ωB97M-V//ωB97X-D3(BJ) run on gaseous ZrCl(OEt), name: chloro(ethoxo)zirconium (remark: not checked against measurements; a ground state's spin is unsure; not a one-electron transition, so may not be a spectrum's first strong band) finished: vertical ionization energy = 6.61 eV
CCSD(T)//ωB97X-D3(BJ) run on gaseous B(OMe)2, name: dimethoxoboron (remark: not checked against measurements) finished: vertical ionization energy = 7.83 eV, adiabatic ionization energy = 6.03 eV, electron affinity (vertical) = 0.25 eV, EA (adiabatic) = 0.51 eV, negative-ion vertical detachment energy = 0.85 eV
r²SCAN-D4//ωB97X-D3(BJ) run on gaseous TeH, name: tellurium monohydride (remark: not checked against measurements) finished: vertical ionization energy = 9.06 eV, adiabatic ionization energy = 9.06 eV, electron affinity (vertical) = 1.98 eV, negative-ion vertical detachment energy = 1.98 eV
ωB97M-V//ωB97X-D3(BJ) run on gaseous InH(OtBu), name: (tert-butoxo)hydridoindium (remark: not checked against measurements) finished: vertical ionization energy = 7.67 eV, adiabatic ionization energy = 6.65 eV, electron affinity (vertical) = 1.36 eV, EA (adiabatic) = 1.86 eV, negative-ion vertical detachment energy = 2.28 eV
r²SCAN-D4//ωB97X-D3(BJ) run on gaseous MoH(CO)2, name: dicarbonylhydridomolybdenum (remark: not checked against measurements) finished: vertical ionization energy = 7.93 eV, electron affinity (vertical) = 1.27 eV
r²SCAN-D4//ωB97X-D3(BJ) run on gaseous GaCl3(NH3), name: amminetrichlorogallium (remark: not checked against measurements) finished: vertical ionization energy = 10.25 eV, adiabatic ionization energy = 10.00 eV, electron affinity (vertical) = 0.25 eV, AEA (anion consists of loosely bound fragments) = 0.97 eV, anion vertical detachment energy (anion consists of loosely bound fragments) = 3.52 eV
PBE0-D3(BJ)//ωB97X-D3(BJ) run on gaseous IrCl(PF3), name: chloro(trifluorophosphine)iridium (remark: not checked against measurements; not a one-electron transition, so may not be a spectrum's first strong band) finished: vertical ionization energy = 9.66 eV
B2GP-PLYP-D3(BJ)//ωB97X-D3(BJ) run on gaseous InF3(OMe2), name: (dimethyl ether)trifluoroindium (remark: not checked against measurements) finished: vertical ionization energy = 12.17 eV, adiabatic ionization potential (cation consists of loosely bound fragments) = 10.54 eV, electron affinity (vertical) = 0.22 eV, AEA (anion consists of loosely bound fragments) = 1.53 eV, anion vertical detachment energy (anion consists of loosely bound fragments) = 3.87 eV
r²SCAN-D4//ωB97X-D3(BJ) run on gaseous [MgF2]2, name: magnesium difluoride dimer (remark: this method's mean absolute error is over its lab check's limit) finished: vertical ionization energy = 11.61 eV
ωB97M-V//ωB97X-D3(BJ) run on gaseous FeBr2(CO)4, name: dibromotetracarbonyliron (remark: not checked against measurements) finished: vertical ionization energy = 9.07 eV, adiabatic ionization energy = 8.71 eV, electron affinity (vertical) = 1.52 eV, EA (adiabatic) = 2.22 eV, negative-ion vertical detachment energy = 3.22 eV
r²SCAN-D4//ωB97X-D3(BJ) run on gaseous Si(OMe)2(OtBu), name: (tert-butoxo)dimethoxosilicon (remark: not checked against measurements) finished: vertical ionization energy = 7.30 eV, adiabatic ionization energy = 5.93 eV, electron affinity (vertical) = 0.28 eV, EA (adiabatic) = 1.20 eV, negative-ion vertical detachment energy = 2.00 eV
PBE0-D3(BJ)//ωB97X-D3(BJ) run on gaseous Cr(CO)6, name: hexacarbonylchromium finished: vertical ionization energy = 8.59 eV
B2GP-PLYP-D3(BJ)//ωB97X-D3(BJ) run on gaseous HfH(NMe2), name: (dimethylamido)hydridohafnium (remark: not checked against measurements; the spin-orbit correction may lower a closed shell slightly too much) finished: vertical ionization energy = 6.43 eV, adiabatic ionization energy = 6.21 eV
r²SCAN-D4//ωB97X-D3(BJ) run on gaseous TiCl3(OEt), name: trichloro(ethoxo)titanium (remark: not checked against measurements) finished: vertical ionization energy = 10.35 eV, electron affinity (vertical) = 1.06 eV, EA (adiabatic) = 1.77 eV, negative-ion vertical detachment energy = 2.24 eV
r²SCAN-D4//ωB97X-D3(BJ) run on gaseous SiH2(NCO), name: dihydrido(isocyanato)silicon (remark: not checked against measurements) finished: vertical ionization energy = 8.66 eV, adiabatic ionization energy = 7.74 eV, electron affinity (vertical) = 1.09 eV, EA (adiabatic) = 1.70 eV, negative-ion vertical detachment energy = 2.32 eV
r²SCAN-D4//ωB97X-D3(BJ) run on gaseous WF5Cl, name: chloropentafluorotungsten (remark: not checked against measurements) finished: vertical ionization energy = 12.67 eV, adiabatic ionization energy = 11.62 eV, electron affinity (vertical) = 2.61 eV, EA (adiabatic) = 3.02 eV, negative-ion vertical detachment energy = 3.37 eV
B2GP-PLYP-D3(BJ)//ωB97X-D3(BJ) run on gaseous Me2NNH2, name: 1,1-dimethylhydrazine finished: vertical ionization energy = 8.79 eV, adiabatic ionization energy = 7.14 eV
PBE0-D3(BJ)//ωB97X-D3(BJ) run on gaseous NHBr, name: bromohydridonitrogen (remark: not checked against measurements) finished: vertical ionization energy = 10.46 eV, electron affinity (vertical) = 1.11 eV, AEA (anion consists of loosely bound fragments) = 1.51 eV, anion vertical detachment energy (anion consists of loosely bound fragments) = 3.78 eV
ωB97M-V//ωB97X-D3(BJ) run on gaseous WI6, name: tungsten hexaiodide (remark: not checked against measurements; the neutral has a lower form) finished: vertical ionization energy = 8.61 eV
PBE0-D3(BJ)//ωB97X-D3(BJ) run on gaseous Se(SMe)2, name: bis(methanethiolato)selenium (remark: not checked against measurements) finished: vertical ionization energy = 8.40 eV, adiabatic ionization energy = 7.89 eV, EA (adiabatic) = 0.83 eV, negative-ion vertical detachment energy = 2.06 eV
ωB97M-V//ωB97X-D3(BJ) run on gaseous VMe2, name: dimethylvanadium (remark: not checked against measurements) finished: vertical ionization energy = 7.47 eV, adiabatic ionization energy (rearranged cation) = 6.46 eV, electron affinity (vertical) = 0.38 eV, EA (adiabatic) = 0.57 eV, negative-ion vertical detachment energy = 0.64 eV
r²SCAN-D4//ωB97X-D3(BJ) run on gaseous Ni(OMe), name: methoxonickel (remark: not checked against measurements) finished: vertical ionization energy = 7.82 eV, adiabatic ionization energy = 7.70 eV, electron affinity (vertical) = 1.13 eV
r²SCAN-D4//ωB97X-D3(BJ) run on gaseous Hf(OMe), name: methoxohafnium (remark: not checked against measurements) finished: vertical ionization energy = 6.22 eV, adiabatic ionization energy = 6.10 eV
B2GP-PLYP-D3(BJ)//ωB97X-D3(BJ) run on gaseous Ni(CO)(PF3), name: carbonyl(trifluorophosphine)nickel (remark: not checked against measurements; the double hybrid and the other functionals disagree) finished: vertical ionization energy = 9.38 eV, adiabatic ionization energy = 8.81 eV